| compound | space group | system | functional | remark | result |
|---|---|---|---|---|---|
| NbNi | P4/mmm, tetragonal | with the lattice vectors of VNi | LDA | without LO-TO splitting | highest optical phonon frequency at Γ 359 cm^-1 |
| calcium metatantalate | C2/m, monoclinic | - | PBEsol | - | Debye characteristic temperature from elastic data 392.6 K |